Simulation summary

crystal, case, functional, remark, reactive adsorption energy from the gas (negative if exothermic) [eV]
MoCl5/α-cristobalite SiO2(101) with 4.9 Si–CH3 nm⁻², "coverage 0.61 per nm², reacted: split into MoCH3Cl4 (with CH3 from the surface, unbound) and Cl (on Si), 1 Mo-Cl bond opened", r2SCAN+rVV10, not checked against measurements; other products may be lower, -0.43